At the scalar-relativistic PBE0 level, a neutral V atom interacting with a neutral Nb atom in vacuum (lowest state found, referenced to the free atoms) (remark: not checked against measurements) shows an interatomic potential at 0.25 Å of 9751.2 eV, an interatomic potential at 0.3 Å of 6487.4 eV, an interatomic potential at 0.35 Å of 4345.8 eV, an interatomic potential at 0.4 Å of 3007.1 eV, an interatomic potential at 0.45 Å of 2158.8 eV and an interatomic potential at 0.5 Å of 1585.2 eV.
According to scalar-relativistic CCSD(T), a neutral I atom interacting with a neutral Ir atom in vacuum (lowest state found, referenced to the free atoms) (remark: not checked against measurements; lacks spin-orbit coupling, which matters here) has an interatomic potential at 2 Å of 0.353 eV and an interatomic potential at 2.2 Å of -1.891 eV.
At the scalar-relativistic PBE0 level, a neutral B atom interacting with a neutral N atom in vacuum (lowest state found, referenced to the free atoms) (remark: not checked against measurements) shows an interatomic potential at 0.25 Å of 565.6 eV, an interatomic potential at 0.3 Å of 376.6 eV, an interatomic potential at 0.35 Å of 262.7 eV, an interatomic potential at 0.4 Å of 190.9 eV, an interatomic potential at 0.45 Å of 143.6 eV and an interatomic potential at 0.5 Å of 110.7 eV.
At the scalar-relativistic ωB97M-V level, a neutral Sc atom interacting with a neutral Rb atom in vacuum (lowest state found, referenced to the free atoms) (remark: not checked against measurements) shows an interatomic potential at 1.2 Å of 65.19 eV, an interatomic potential at 1.3 Å of 45.53 eV, an interatomic potential at 1.4 Å of 32.09 eV, an interatomic potential at 1.5 Å of 22.76 eV, an interatomic potential at 1.6 Å of 16.14 eV and an interatomic potential at 1.8 Å of 8.189 eV.